## Pt2ZrLaGe2 (space group P-3m1)
rev-vdW-DF2 results
average volume per atom: 20.1 Å3/atom

## InNaK2F6 (space group I4/m), using the Rb2NaInF6 cell parameters
hybrid DFT (HSE06) results
wavenumber of the lowest-lying optical phonon at the Brillouin zone centre (negative if imaginary): -44.31 cm⁻¹